Calculated properties

| formula | space group | case | functional | remark | highest zone-center phonon [cm-1] |
|---|---|---|---|---|---|
| Cd₂HgMgTe₄ | Pmm2, #25 | - | HISS | without LO-TO splitting | 257 |
| Pb₄SnSe₂Te₃ | R3m, #160 | -4.5% (0001) biaxial strain, out-of-plane dimension fixed | MACE-MPA-0 (machine-learned potential) | without LO-TO splitting | 164 |
| PdSn2 | Fm-3m | - | r2SCAN | without LO-TO splitting | 139 |
| InAlBP₃ | Pmn2₁, #31 | - | r2SCAN | without LO-TO splitting | 673 |